Calculated properties

monoclinic AuKI4(001) (space group P21/c, No. 14), 13.5 Å thick | r2SCAN | calculated bandgap energy 0.74 eV
trigonal Ca2RaAs2(11-20) (space group P-3m1, No. 164), 12.2 Å thick | HSE06 | specific surface energy 0.70 J/m^2
monoclinic SnAgYTe3(010) (space group P21/m, No. 11), 8.5 Å thick | vdW-DF2 | calculated bandgap energy 0.79 eV
orthorhombic Al8Ir2Mo (space group Immm, No. 71), neutral oxygen interstitial, 44-site supercell | r2SCAN | average DOS within approximately ±0.4 eV of the Fermi level 0.228 states/eV per atom
trigonal Cu5Ni(11-20) (space group P-3m1, No. 164), 5.0 Å thick | r2SCAN+rVV10 | net spin moment 0.10 μB per atom
tetragonal ordered ZnSn0.5Si0.5As2(100) (space group I-42m, No. 121), 11.4 Å thick | PBEsol | specific surface energy 0.81 J/m^2
tetragonal Cu2BeSiTe4 (space group I-42m, No. 121), bismuth atom occupying a tellurium lattice site, substituted fraction x = 1/16 | r2SCAN | unit-cell parameter a 5.801 angstrom | unit-cell parameter c 11.99 angstrom | average of the 4 shortest interatomic distances from the doping site 2.601 angstrom | volume change per atom 0.397 %
SnAt2, sheet | HSE06 | calculated largest gap near EF 2.128 eV | calculated electronic gap between occupied and empty levels 2.128 eV
AuTa4, (001) slab, ~11 Å thick ({110} of the parent cubic lattice), outermost Ta replaced by V | r2SCAN | average DOS within approximately ±0.2 eV of the Fermi level 1.356 states/eV per atom
orthorhombic Ta2CN(110) (space group Cmc21, No. 36), 12.4 Å thick | mBEEF (remark: doubtful: it includes the strain energy of another functional's geometry) | specific surface energy 2.64 J/m^2
KCdFCl2 (space group P21/m), neutral H interstitial, 30-atom cell | HSE06 (remark: doubtful: a hybrid seldom loses a moment, so this one has probably kept a false state from its start) | calculated largest gap near EF 3.812 eV | calculated electronic gap between occupied and empty levels 0.000 eV | total magnetic moment per cell 0.000 μ_B | maximum atom-resolved spin moment 0.000 μ_B
orthorhombic CoNbP (space group Pnma, No. 62) | r2SCAN | average DOS within approximately ±0.4 eV of the Fermi level 0.686 states/eV per atom